First-principles data

When HfTaO4 in I41md (in the HfVO4 lattice) is calculated with LDA, the DOS within ~0.4 eV of EF is 0.431 states/eV per atom.
We ran rVV10 on HfTi2S3Se2Te in Cm and found that its DOS within ~0.4 eV of EF is 0.367 states/eV per atom, its GH is 20.18 GPa, its modulus of elasticity (Hill average) is 50.93 GPa, its maximum phonon frequency at Γ (simulation cell) is 318.3 cm⁻¹, its mixing energy relative to Hf3S3Se2Te and Ti3S3Se2Te in the Cm structure is -0.829 meV/atom and its ν_VRH is 0.262.